GGA-PBEsol predicts that InGa3PAs3 (space group Amm2) has a ΔEf of -0.3 eV/atom. optB88-vdW gives TaRh2Cu (space group P4/mmm) a ΔEf of -0.4 eV/atom. MACE-MPA-0+D3(BJ) (machine-learned potential) predicts that HfZrNiS4 (space group Cm) has a ΔEf of -1.5 eV/atom. GGA-PBEsol gives RbNaZn2P2 (space group P4mm) a ΔEf of -0.4 eV/atom. r²SCAN predicts that NaBHfO4 (space group I-4) has a ΔEf of -2.8 eV/atom. WC predicts that Au2Cu (space group I4/mcm) (remark: doubtful: it includes the strain energy of another functional's geometry) has a ΔEf of 0.0 eV/atom. r²SCAN gives Cd2SrWO6 (space group C2/m) a ΔEf of -2.1 eV/atom. optB86b-vdW gives BaWN3 (space group C2/m) (remark: doubtful: it includes the strain energy of another functional's geometry) a ΔEf of -0.8 eV/atom.